First-principles data

1. shorted FeCAP made of (001)-oriented Pca21 Hf0.5Zr0.5O2 and (100)-oriented, oxygen-terminated RuO2 electrodes, 8 cation planes thick, ordered alloy, rutile RuO2 strained to fit the film, abrupt single-domain model, polarization counted from cubic fluorite, with 1/2 N added for each outermost cation at its top interface, polarized away from the top interface, at the interface that the polarization points away from: r2SCAN+rVV10 (remark: not checked against measurements; the film reconstructed here) area-normalized count of contacts between O in the film and O in the electrode 1.3 per nm², min. O–O contact length, film to electrode 1.44 Å, average oxygen–oxygen contact distance between the film and the electrode 1.44 Å, N_contacts/A for N(film)–Ru(electrode) 2.5 per nm², shortest distance from a film nitrogen atom to an electrode ruthenium atom 1.84 Å, mean interfacial bond length between film N and electrode Ru 1.85 Å